Computed values

When BaCu2Ga in R-3m is calculated with r²SCAN, the a-axis lattice constant is 4.280 angstrom, the lattice constant c is 16.99 angstrom, the ρ is 6.173 g/cc and the mean nearest-neighbour distance is 2.655 angstrom.

When unstrained CV2 (Mo2C type, P-3m1) is measured, a = 2.9, c = 4.587 Å and the density is 5.75 g/cm³ (x-ray). We ran r²SCAN on CV2 in P-3m1 (+1% uniaxial strain along [0001]) and found that its a-axis lattice constant is 2.872 angstrom, its lattice constant c is 4.547 angstrom, its ρ is 5.823 g/cc, its mean nearest-neighbour distance is 2.019 angstrom, its d_min(V–first shell) is 2.019 angstrom and its maximum first-shell bond length around vanadium is 2.019 angstrom.

When Br2CsTl in R-3m is calculated with r²SCAN, the a-axis lattice constant is 4.947 angstrom, the lattice constant c is 24.17 angstrom, the ρ is 4.833 g/cc and the mean nearest-neighbour distance is 3.444 angstrom.

Experiment gives unstrained MnS2 (Pa-3) a density of 3.46 g/cm³. We ran r2SCAN+rVV10 on MnS2 in R-3m (+3.6% biaxial strain in the (0001) plane) and found that its a-axis lattice constant is 3.471 angstrom, its lattice constant c is 18.22 angstrom, its ρ is 3.119 g/cc, its mean nearest-neighbour distance is 2.369 angstrom, its d_min(S–first shell) is 2.369 angstrom and its maximum first-shell bond length around sulfur is 2.369 angstrom.